Simulation summary

crystal  symmetry  system  method  remark  result
C  Fd-3m  Au on C's site, charge -2, spin 1/2, about Cs symmetry, nucleus: C with 4 C at 1.52 to 1.55 Å, 2.32 Å from the atom with the most spin, mean of 2 alike  PBEsol on HSE06 geometries  -  A_iso(¹³C) 32.5 MHz; dipolar part of the ¹³C hyperfine interaction, (A∥ − A_iso)/2 2.83 MHz; net spin within the atom's Voronoi cell 0.025 electrons
4H-SiC  P63mc  Ti on Si's site next to interstitial F, 4H polytype, charge 0, spin 1/2, on the quasi-cubic site of Si, about Cs symmetry, nucleus: C with 4 Si at 1.88 to 1.90 Å, 5.05 Å from the atom with the most spin  HSE06  this charge is never the stable one  A_iso(¹³C) 11.5 MHz; dipolar part of the ¹³C hyperfine interaction, (A∥ − A_iso)/2 0.87 MHz; net spin within the atom's Voronoi cell 0.009 electrons; N_s↑ − N_s↓ in the atom's PAW sphere 0.002 electrons; atomic p spin population ρ_p (PAW sphere) 0.004 electrons